Formula & Case & Functional & Remark & Result \\
\hline
the reaction H2* → 2 H* on Al-terminated γ-TiAl(110) precovered with 7.3 I per nm² & 1.37 nm² cell & rev-vdW-DF2 & the surface itself rearranges; counts from the reactant's rearranged layer; the search may have missed a lower arrangement of the layer; may include a further rebuilding of the surface; the saddle is mainly another motion than the bond's breaking & H-H distance in the transition state (breaking bond) 0.79 Å; magnitude of the transition state's imaginary frequency (rigid slab) 360 cm-1; net Bader charge on the adsorbate in the transition state -0.14 e; zero-point correction to the forward barrier 0.03 eV \\
reaction H2* → 2 H* on Al-terminated Al3Ta(110) precovered with 10.0 C per nm² & slab area 1.4 × 10⁻¹⁴ cm² per cell & rev-vdW-DF2 & the surface itself rearranges; counts from the reactant's rearranged layer; may include a further rebuilding of the surface; a lower path may have been missed & H-H distance in the transition state (breaking bond) 0.88 Å; magnitude of the transition state's imaginary frequency (rigid slab) 360 cm-1; zero-point correction to the forward barrier 0.01 eV \\
H2* + F* → HF* + H* on the mixed aluminum–ruthenium-terminated (110) surface of RuAl & - & rev-vdW-DF2 & DFT didn't follow the whole path; the saddle is mainly another motion than the bond's breaking & H-H distance in the transition state (breaking bond) 1.62 Å; H-F distance in the transition state (forming bond) 0.97 Å; magnitude of the transition state's imaginary frequency (rigid slab) 33 cm-1; net Bader charge on the adsorbate in the transition state -0.36 e; zero-point correction to the forward barrier 0.05 eV \\